Simulation summary

Within vdW-DF2, a neutral vacant platinum site (site 3 of 4) in YZr₂Pt₉ in P4/mmm, no. 123 (24-site supercell, all Δμ = 0 relative to the elemental phases) (remark: doubtful: it includes the strain energy of another functional's geometry) is found to have an E_form of 1.0 eV.

A neutral Ag-on-Pd antisite (site 1 of 4) in ScPd9Ag2 in P4/mmm (24-atom cell, from the pure elements) was studied in r²SCAN+SOC (remark: doubtful: it includes the strain energy of another functional's geometry), where its E_form equals 0.5 eV.